Computed values

thermal ALD of RuAl on Al/Ru-terminated RuAl(110) from Ru(acac)3, then Al(CH3CH(CH2)CH3)3, doses: 10 Pa for 2 s then 100 Pa for 10 s, with 5 s purges, acac: acetylacetonate by a mean-field microkinetic model on optB88-vdW//rev-vdW-DF2 (worse than guessing on published processes) (remark: this model missed its lab check; the precursor already loosens a ligand as it lands; the model has no sink for the precursor's carbon, so any that stays limits growth; the cycles deposit an excess of the co-reactant's metal, with solid Al2O3 favoured; not yet steady) -> net growth per cycle (GPC) of Al at 300 °C 1.7 atoms/nm², net growth per cycle (GPC) of Ru at 300 °C 0.00 atoms/nm²
thermal ALD of Ni2Al3 on Al-terminated Ni2Al3(10-11) from Ni(dmap)2, then Al(N(CH3)2)3, then H2, doses: 10 Pa for 2 s then 100 Pa for 10 s then 100 Pa for 10 s, with 5 s purges, dmap: 1-dimethylamino-2-propoxide by a mean-field microkinetic model on RPBE//rev-vdW-DF2 (worse than guessing on published processes) (remark: this model missed its lab check; growth from the precursor alone may be false; the precursor already loosens a ligand as it lands; the model has no sink for the precursor's carbon, so any that stays limits growth; saturation is unsure, as dense layers rebuild the surface; self-limited growth, off the film's composition; not yet steady) -> net growth per cycle (GPC) of Al at 100 °C 1.0 atoms/nm², net growth per cycle (GPC) of Ni at 100 °C 1.0 atoms/nm²
thermal ALD of NiAl on Al-terminated NiAl(100) from Ni(EtCp)2, then AlH3(N(CH3)3), doses: 10 Pa for 2 s then 100 Pa for 10 s, with 5 s purges by a mean-field microkinetic model on optB88-vdW//rev-vdW-DF2 (worse than guessing on published processes) (remark: this model missed its lab check; the model has no sink for the precursor's carbon, so any that stays limits growth; the cycles deposit an excess of the co-reactant's metal, off the film's composition, with solid Al4C3 favoured; the co-reactant alone keeps depositing its own metal) -> net growth per cycle (GPC) of Al at 200 °C 280000 atoms/nm², net growth per cycle (GPC) of Ni at 200 °C 0.18 atoms/nm², net growth per cycle (GPC) of Al at 300 °C 3.9e+06 atoms/nm², net growth per cycle (GPC) of Ni at 300 °C 0.23 atoms/nm²
thermal ALD of CuAl2 on Al/Cu-terminated θ-CuAl2(101) from Cu(P(CH3)3)(acac), then Al(CH3)3, then H2, doses: 10 Pa for 2 s then 100 Pa for 10 s then 100 Pa for 10 s, with 5 s purges, acac: acetylacetonate by a mean-field microkinetic model on optB88-vdW//rev-vdW-DF2 (worse than guessing on published processes) (remark: this model missed its lab check; growth from the precursor alone may be false; the precursor already loosens a ligand as it lands; the model has no sink for the precursor's carbon, so any that stays limits growth; saturation is unsure, as dense layers rebuild the surface; self-limited growth, off the film's composition, with solid Al2O3 favoured) -> net growth per cycle (GPC) of Al at 400 °C 2.7 atoms/nm², net growth per cycle (GPC) of Cu at 400 °C 0.53 atoms/nm²